Calculated properties

TiO₂:Ga,Mo (rutile, 2 Ga_Ti + 1 Mo_Ti in 8 f.u.), lowest arrangement found, stress-free, space group Imm2, the ideal rutile cell's axes a ≤ b, single domain at 0 K and fixed strain | GGA-PBEsol (remark: the same calculation in r2SCAN+rVV10 missed its lab check; the cell is polar, so this may be a frozen ferroelectric's response; undoped rutile TiO2 comes out much too soft) | isotropic average of the static dielectric tensor 96.8 | static εr (E ∥ a) 112 | b-axis static dielectric constant 112 | static permittivity εc 66.0
the reactant complex of the gas-phase reaction Al(CH3CH(CH3)O)(CH3)2 + cyclo[CH2SiH2CH2SiH2] → Al(CH2SiH2CH2SiH2OCH(CH3)2)(CH3)2, singlet; second reactant: a molecular model of a carbosilane ring of two Si; surface modeled: a low-k organosilicate | r2SCAN-D4//ωB97X-D3(BJ) (remark: not checked against measurements) | enthalpy at 298 K with respect to the infinitely separated reactants -28.5 kJ/mol
amorphous SiO₂ on the (010) surface of β-Ga₂O₃, model's only O atom bonded to two Si and one Ga in the amorphous SiO2 in a stack | PBEsol on HSE06 geometries (remark: atoms' shifts narrowly missed their lab check; one small model of the interface; includes this model's interface dipole) | initial-state O 1s binding-energy shift (relative to the mean line inside the β-Ga2O3) 1.31 eV
contact between two (110) faces of MoSi₂ in the C11b structure separated by 11.3 fluorine atoms per square nanometre, listed from the bottom up, close-packed rows parallel | LAK + Landauer transport (remark: the same calculation in r2SCAN missed its lab check on sharp joins of pure metals; an idealized interface; sensitive to the cell, as the crystal has few channels) | RA product 685 fΩ m² | mean electron reflectivity 98.6 % | ballistic Landauer conductance per unit area 0.001440 ×10¹⁵ S/m²
(0001) surface of β-Si₃N₄ with 6.0 NH₂ nm⁻² and 6.0 NH nm⁻², etch step (*N)2(*NH)Si(NH2) + FNO(g) → (*N)2(*NH)SiF + NH2(NO)(g) (FNO replacing NH2), 1.50 nm² cell | HSE06-D3(BJ)//r2SCAN+rVV10 with a ωB97M-V cluster correction (remark: r2SCAN+rVV10 missed its lab check on barriers; a lower path may exist) | E(TS) − E(adsorbed state) 0.62 eV | transition-state energy relative to the separated reactants 0.51 eV | reverse activation barrier relative to the adsorbed products 2.61 eV
diamond cubic Si, Ge–vacancy pair (GeSi–VSi), in its lowest form at each charge | r²SCAN (remark: the spin is unsure) | min eig(Pij), elastic dipole tensor, q = -1, EF − E_VBM = 0 (positive for expansion) -21.6 eV | intermediate principal value of the elastic dipole tensor (positive = expansive) for charge state -1, Fermi level at the VBM -7.9 eV | largest principal value of the elastic dipole tensor in charge state -1 with the Fermi level at the VBM (positive for lattice expansion) -1.5 eV
O vacancy near the interface of Hf₀.₅Zr₀.₅O₂/SiO₂ on the (001) surface of Si, 2.6 Å into the amorphous SiO2 from interface 3, the second interface of SiO2 with Hf0.5Zr0.5O2, at a site bonded to 1 Hf + 1 Si | HSE (remark: one site in one model) | net spin magnetic moment in charge state 0 0.00 μB | minimum cross-vacancy Si-Hf distance, q = 0 3.09 Å
OH-terminated α-cristobalite SiO₂(101) bearing 4.9 single Si–OH groups per square nanometer, C atom (in C3H9NSi; bonded to 3 H and Si) of the adsorbed product of the step O-SiMe2(NMe2)* + H → O-SiMe(NMe2)* + CH4 (earlier: SiMe2(NMe2)2 binds at O-H and loses NMe2 as HNMe2), coverage 0.61 per nm² | HSE06 ΔSCF on r2SCAN+rVV10 geometries (remark: not checked against measurements; the product may have lower forms) | change in C 1s binding energy from that of C bonded to one Si and 3 H in bis(dimethylamino)dimethylsilane vapour 0.35 eV
stepped (0001̄) surface of 4H-SiC (bilayer step height), all other surface sites capped by H, reaction SiH2Cl* + H* → SiH2* + HCl(g) (elimination from an adsorbed fragment; the group's Cl leaves with the other site's H, and its Si atom bonds to that site) at an atom of a step's edge and the lower terrace's nearest (Si-SiH2Cl and C-H), 2.62 nm² cell | transition-state theory on ωB97M-V//r2SCAN+rVV10 with a CCSD(T) cluster correction (remark: not checked against measurements) | log10 of the rate coefficient for crossing the barrier, in s⁻¹, at 1100 °C 1.7 | log10 of the rate coefficient for crossing the barrier, in s⁻¹, at 1350 °C 3.5 | log10 of the rate coefficient for crossing the barrier, in s⁻¹, at 1600 °C 4.8
Ti-doped polar orthorhombic Hf₀.₅Zr₀.₅O₂ (Pca2₁) with Ti on 6.25% of cation sites, stress-free, one quasi-random Hf15Zr15Ti2O64 cell, single domain, axis 1 the long one and 3 along the polarization as counted from fluorite | r²SCAN (remark: not checked against measurements) | piezoelectric strain coefficient d33 -2.4 pm/V | piezoelectric strain coefficient d31 -9.1 pm/V | piezoelectric strain coefficient d32 -2.7 pm/V | piezoelectric strain coefficient d15 -7.7 pm/V | piezoelectric strain coefficient d24 6.7 pm/V | effective thin-film piezoelectric constant d33,f, clamped in plane, along c -4.92 pm/V
H_i in a-In-Ga-Zn-O (In:Ga:Zn = 5:1:6), charge 0, with H bonded to Zn at 1.77 Å, Zn at 1.78 Å, Zn at 1.80 Å, and 2.40 Å from the nearest O | r²SCAN (remark: a learned potential made the glass) | q_Bader(H) -0.30 e
5-layer stack of BN in Ab Bc Cb Ac Ca stacking, sites lettered from the bottom, anions in capitals | HSE06 on r2SCAN+rVV10 geometries (remark: not checked against measurements) | E_CBM at M w.r.t. the vacuum above the top surface -1.158 eV | CBM weight on layer 1 from the bottom 9 % | CBM weight on layer 2 from the bottom 36 % | CBM weight on layer 3 from the bottom 38 % | CBM weight on layer 4 from the bottom 15 % | CBM weight on layer 5 from the bottom 3 %
gaseous Ta(O)H⁻, doublet, anion of: hydridooxotantalum | ωB97X-D3(BJ) | harmonic wavenumber of normal mode 1 of 3 in order of increasing frequency 476 1/cm | harmonic wavenumber of normal mode 2 of 3 in order of increasing frequency 967 1/cm | harmonic wavenumber of normal mode 3 of 3 in order of increasing frequency 1595 1/cm
gas-phase silylation Rh(EtCp)(chd) + SiH4 → Rh(SiH3)(chd) + EtCpH, EtCpH: 1-ethylcyclopentadiene, chd: 1,3-cyclohexadiene | ωB97X-D3(BJ) | length of the newly formed Rh–Si bond in the first product 2.30 Å | MBO(Rh–Si) for the new bond in the first product 0.99 | Hirshfeld stockholder charge on the first product's rhodium atom 0.22 e | r(H–C) for the bond formed in the second product 1.11 Å | MBO of the newly formed H–C bond in product 2 0.92
the gas-phase silylation Ga(C2H5)3 + Si2H6 → Ga(C2H5)2(SiH3) + SiH3CH2CH3 | transition-state theory with Eckart tunneling on PBE0-D3(BJ)//ωB97X-D3(BJ) (remark: not checked against measurements) | log₁₀ of the second-order rate constant (cm³ molecule⁻¹ s⁻¹) in the infinite-pressure limit at 100 °C -31.7 | log₁₀ of the second-order rate constant (cm³ molecule⁻¹ s⁻¹) in the infinite-pressure limit at 200 °C -28.2 | log₁₀ of the second-order rate constant (cm³ molecule⁻¹ s⁻¹) in the infinite-pressure limit at 300 °C -25.9 | log₁₀ of the second-order rate constant (cm³ molecule⁻¹ s⁻¹) in the infinite-pressure limit at 400 °C -24.3
phosphosilicate glass with one P to eight Si (modelled as Si32P4O74), one N2 molecule, at one cell's bottleneck, in a ring of 6 Si, 1 P and 7 O atoms, centred 1.99 Å from the nearest atom of the undisturbed glass, closest contact N to O 2.55 Å | PBE0-D3(BJ) on r2SCAN+rVV10 geometries (remark: not checked against measurements; the glass is a bond-switching model) | overall permeation barrier along the optimal minimum-energy path (MEP) through the glass, referenced to the isolated gas species 1.27 eV | diffusion barrier (highest point on the lowest-barrier path through the glass, relative to the lowest-energy site) 1.53 eV